Within PBEsol, CdSc2Zr (P4/mmm) (+0.75% biaxial strain in the (001) plane) is found to have a mean atomic volume of 22.0 Å^3/atom.

Within HSE06, KRb2I3Br6 (#12) is found to have a mean atomic volume of 39.3 Å^3/atom.